Formula, Symmetry, Functional, Reflection dip wavelength λ_dip [nm], Reflectance at the local minimum of the reflection spectrum [%]
tetragonal tin monophosphide, -, DFT-r2SCAN, 700, 32
La2Pt3AgZn4, "P-4m2, no. 115", DFT-r2SCAN, 400, 45
Y6AgAu5, "Cmmm, no. 65", DFT-r2SCAN, 400, 29
NiRhO4, "Cmmm, no. 65", r2SCAN+U, 440, 25